{"formula": "CuMg₁₄AlO₁₆", "sg": "Pmmm", "xc": "r2SCAN", "effective mass of electrons along the crystallographic a axis [m_0]": 0.37, "electron effective mass me* along the b direction [m_0]": 0.38, "effective mass of electrons along the crystallographic c axis [m_0]": 0.41}
{"formula": "Y3CuSnS7", "sg": "P63", "xc": "r2SCAN", "in-plane (ab) electron effective mass [m_0]": 1.6, "effective mass of electrons along the crystallographic c axis [m_0]": 0.39}
{"formula": "BaY₂PdO₅", "sg": "P4/mbm", "xc": "r2SCAN", "in-plane (ab) electron effective mass [m_0]": 7.3, "effective mass of electrons along the crystallographic c axis [m_0]": 2.0}
{"formula": "AcTeF", "sg": "P-6m2", "xc": "r2SCAN+rVV10", "in-plane (ab) electron effective mass [m_0]": 0.35, "effective mass of electrons along the crystallographic c axis [m_0]": 0.26}